Simulation summary

At the r²SCAN level, the Fe_Mn defect in YMn4Al8 (space group I4/mmm, no. 139) (dopant: Fe, 12.5%) (remark: doubtful: the cells may be in different spin or electronic states, so their differences needn't come from the stated change) shows a mean distance from the doped site to its 10 nearest neighbours of 2.589 Å.
At the r²SCAN level, the Lu_In defect (10-fold site) in TlSe-type InTe (site fraction 1/16) (remark: doubtful: the cell's symmetry or starting geometry may have kept it from a lower structure) shows a mean distance from the doped site to its 10 nearest neighbours of 3.438 Å.